Nb<sub>2</sub>Co<sub>4</sub>Si<sub>3</sub> [P-3m1] was studied in r²SCAN (remark: doubtful: a missing or small moment may come from starting with too little spin, or none), where its frequency of the lowest Γ-point optical mode (negative values denote imaginary frequencies) equals -181.6 cm⁻¹.
Within PET-OMAD-S+D3(BJ) (machine-learned potential), In<sub>3</sub>GaAl<sub>3</sub>As<sub>7</sub> [R3m] is found to have a frequency of the lowest Γ-point optical mode (negative values denote imaginary frequencies) of 25.83 cm⁻¹.
Within MACE-MPA-0+D3(BJ) (machine-learned potential), ordered MgSn<sub>0.5</sub>Si<sub>0.5</sub>N<sub>2</sub> [I-4] is found to have a frequency of the lowest Γ-point optical mode (negative values denote imaginary frequencies) of 204.5 cm⁻¹.
C<sub>13</sub>H<sub>16</sub>Ru [P-1] (at 4 GPa) was studied in HSE06+D3(BJ), where its frequency of the lowest Γ-point optical mode (negative values denote imaginary frequencies) equals 59.38 cm⁻¹.
Cu2SiTe4 [I-42m] was studied in MACE-MPA-0 (machine-learned potential), where its frequency of the lowest Γ-point optical mode (negative values denote imaginary frequencies) equals 50.86 cm⁻¹.
Within GGA-PBEsol, MnAu<sub>5</sub> [Cmmm] is found to have a frequency of the lowest Γ-point optical mode (negative values denote imaginary frequencies) of 64.19 cm⁻¹.
Au12Zn3Sn [P4/mmm] was studied in PET-OMAD-S (machine-learned potential), where its frequency of the lowest Γ-point optical mode (negative values denote imaginary frequencies) equals 17.76 cm⁻¹.
Within GGA-PBEsol, Ag2SnGeTe4 [Fmm2] is found to have a frequency of the lowest Γ-point optical mode (negative values denote imaginary frequencies) of 26.23 cm⁻¹.
NaYIn2Br6 [R3] was studied in GGA-PBEsol, where its frequency of the lowest Γ-point optical mode (negative values denote imaginary frequencies) equals 38.77 cm⁻¹.
VCrGaC [P-3m1] was studied in r²SCAN, where its frequency of the lowest Γ-point optical mode (negative values denote imaginary frequencies) equals 101.8 cm⁻¹.
CsInTlBi [R3m] was studied in MACE-MPA-0 (machine-learned potential), where its frequency of the lowest Γ-point optical mode (negative values denote imaginary frequencies) equals 37.46 cm⁻¹.
Ca<sub>3</sub>CoO [Pm-3m] was studied in HSE06 (remark: doubtful), where its frequency of the lowest Γ-point optical mode (negative values denote imaginary frequencies) equals 111.4 cm⁻¹.
Ti<sub>4</sub>CoGa<sub>3</sub> [P4/mmm] was studied in GGA-PBEsol, where its frequency of the lowest Γ-point optical mode (negative values denote imaginary frequencies) equals 68.64 cm⁻¹.
Within PET-OMAD-S (machine-learned potential), CsAlSe3 [Cc] is found to have a frequency of the lowest Γ-point optical mode (negative values denote imaginary frequencies) of 27.95 cm⁻¹.
Within PET-MAD-S 1.6 (machine-learned potential), Ga<sub>13</sub>P<sub>2</sub> [R-3m] is found to have a frequency of the lowest Γ-point optical mode (negative values denote imaginary frequencies) of -61.33 cm⁻¹.
Al<sub>7</sub>AsSb<sub>6</sub> [I-4m2] was studied in MACE-MPA-0 (machine-learned potential), where its frequency of the lowest Γ-point optical mode (negative values denote imaginary frequencies) equals 40.70 cm⁻¹.
Hf<sub>2</sub>NbSb [P4/mmm] was studied in PET-OMat-S (machine-learned potential), where its frequency of the lowest Γ-point optical mode (negative values denote imaginary frequencies) equals 94.21 cm⁻¹.
MgSb2O6 [P-31m] was studied in GGA-PBEsol, where its frequency of the lowest Γ-point optical mode (negative values denote imaginary frequencies) equals 117.0 cm⁻¹, its average ε<sub>∞</sub> equals 3.822, its isotropically averaged refractive index n(λ → ∞) equals 1.955 and its birefringence n<sub>∥</sub> − n<sub>⊥</sub> relative to the optic axis equals -0.192. Experimentally, MgSb2O6 (bystromite, P42/mnm) has a refractive index of 1.885 (at 589 nm).
Ta<sub>2</sub>Ni<sub>3</sub> [P4/nmm] was studied in SevenNet-l3i5 (machine-learned potential), where its frequency of the lowest Γ-point optical mode (negative values denote imaginary frequencies) equals 53.57 cm⁻¹.
C13H17F2N5O2Pt [P-1] was studied in r2SCAN+D3(BJ), where its frequency of the lowest Γ-point optical mode (negative values denote imaginary frequencies) equals 34.33 cm⁻¹, its average ε<sub>∞</sub> equals 3.023 and its isotropically averaged refractive index n(λ → ∞) equals 1.739.
Ag2PdO2 [Immm] (-1% biaxial strain in the (010) plane) was studied in GGA-PBEsol, where its frequency of the lowest Γ-point optical mode (negative values denote imaginary frequencies) equals 30.34 cm⁻¹.
Co<sub>2</sub>FePd [P4/nmm] was studied in r²SCAN, where its frequency of the lowest Γ-point optical mode (negative values denote imaginary frequencies) equals 91.03 cm⁻¹.
AgCu7 [Fm-3m] was studied in EAM (force field), where its frequency of the lowest Γ-point optical mode (negative values denote imaginary frequencies) equals 56.39 cm⁻¹.
LaCuCdAs<sub>2</sub> [P3m1] was studied in vdW-DF2, where its frequency of the lowest Γ-point optical mode (negative values denote imaginary frequencies) equals 50.34 cm⁻¹.